DFT results

crystal & case & theory & remark & result \\
\hline
α-cristobalite SiO2(101) with 4.9 single silanols per nm² & band of the O-H stretch of weakly hydrogen-bonded OH bonded to Si (the higher in wavenumber of 2 such; 2 modes per cell) at the reacting site before the step O-H* + Hf(MeCp)2Me(OMe) → O-Hf(MeCp)Me(OMe)* + MeCpH, 1.6 nm² cell & rev-vdW-DF2 & not checked against measurements & infrared intensity per cell for polarization perpendicular to the surface 6.0 km/mol \\
(OH + H)/Si(100)-(2×1) with one pair on every dimer and all pairs oriented alike along the row & band of the bend of OH bonded to Si (mixed with the Si-O stretch of OH bonded to Si; 3 modes per cell) at the reacting site before the step O-H* + HfCl4 → O-HfCl3* + HCl, 1.2 nm² surface cell & PBEsol & not checked against measurements; rough, from few k-points & in-plane IR intensity per cell (x + y) 330 km/mol \\